Simulation summary

[SCAN] Pd2AuTl (P4/mmm) (remark: doubtful: it includes the strain energy of another functional's geometry): energy relative to the Fm-3m ordering = 33.48 meV/atom
[GAM] Ba2TiRuO6 (P4/mmm), P4/mmm order with 33% unlike pairs (remark: doubtful: it includes the strain energy of another functional's geometry): energy relative to the Fm-3m ordering = 27.27 meV/atom
[PET-OMat-S (machine-learned potential)] Sr2AlTaO6 (P4/mmm), 33% unlike-species pairs, P4/mmm ordering: energy relative to the Fm-3m ordering = 50.28 meV/atom
[revTPSS] Sr2HgGe (Pm-3m) (remark: doubtful): energy relative to the Fm-3m ordering = 52.62 meV/atom